| crystal | symmetry | system | method | remark | result |
|---|---|---|---|---|---|
| tetragonal Ba<sub>4</sub>PbSn<sub>5</sub>O<sub>15</sub> | P4/mmm, no. 123 | under biaxial strain of -1% in the (001) plane | DFT-PBE | - | harmonic mean of the directional hole effective masses 1.534 m_e; E(ε) − E(0) 2.845 meV per atom; average in-plane normal stress (+ tensile, − compressive) -2.944 GPa |
| monoclinic YScTa<sub>2</sub>O<sub>8</sub> | C2, no. 5 | +2.25% [100]/[010] shear strain | DFT (LDA) | - | harmonic mean of the directional hole effective masses 2.030 m_e; E(ε) − E(0) 1.197 meV per atom; tangential stress 1.537 GPa |
| monoclinic Li<sub>5</sub>SbO<sub>5</sub> | C2/m, no. 12 | uniaxial ε_[001] = +3%, ε<sub>⊥</sub> = 0 | GLLB-SC | doubtful | harmonic mean of the directional hole effective masses 1.753 m_e |
| SnSi4Ge5 | I-4 | -0.8% uniaxial strain along [001] | GFN1-xTB (tight binding) | - | harmonic mean of the directional hole effective masses 0.169 m_e; E(ε) − E(0) 0.343 meV per atom; stress along the uniaxial loading direction (positive for tension) -0.566 GPa |
| tetragonal K<sub>2</sub>NaScF<sub>6</sub> | P4/mmm, no. 123 | under biaxial strain of +1.6% in the (110) plane, other dimensions fixed | DFT (LDA) | doubtful | harmonic mean of the directional hole effective masses 8.890 m_e |
| trigonal YScAl<sub>2</sub>O<sub>6</sub> | P-3m1, no. 164 | - | DFT-PBEsol | - | harmonic mean of the directional hole effective masses 1.147 m_e |
| low clinoenstatite magnesium metasilicate | - | - | DFT (r2SCAN) | doubtful | harmonic mean of the directional hole effective masses 6.151 m_e |
| trigonal lanthanum scandium oxide (LaScO<sub>3</sub>) | P3m1, no. 156 | - | DFT-PBEsol | - | harmonic mean of the directional hole effective masses 1.838 m_e |
| trigonal CdZn<sub>3</sub>S<sub>2</sub>Se<sub>2</sub> | P3m1, no. 156 | under biaxial strain of -3.6% in the (0001) plane | GLLB-SC | - | harmonic mean of the directional hole effective masses 0.414 m_e |
| ZnGeTi2O6 | R3 | -1% biaxial strain in the (0001) plane | mBJ | - | harmonic mean of the directional hole effective masses 2.720 m_e |
| Al3Ga2P4As | R3m | - | DFT (LDA) | - | harmonic mean of the directional hole effective masses 0.229 m_e |
| GaAl5N6 | R32 | - | DFT-PBE | - | harmonic mean of the directional hole effective masses 0.504 m_e |
| rhombohedral InScO<sub>3</sub> | R3m, no. 160 | - | DFT (LDA) | doubtful | harmonic mean of the directional hole effective masses 0.710 m_e |
| β-Si3N4 | P63/m | +1% biaxial strain in the (10-10) plane | PBE+D3(BJ) | - | harmonic mean of the directional hole effective masses 0.975 m_e |
| trigonal Ga<sub>8</sub>Te<sub>2</sub>Se<sub>3</sub>S<sub>3</sub> | P3m1, no. 156 | - | DFT (LDA) | - | harmonic mean of the directional hole effective masses 0.250 m_e |
| orthorhombic AgGaSeS | I2<sub>1</sub>2<sub>1</sub>2<sub>1</sub>, no. 24 | under biaxial strain of -2% in the (001) plane | GLLB-SC | - | harmonic mean of the directional hole effective masses 0.335 m_e |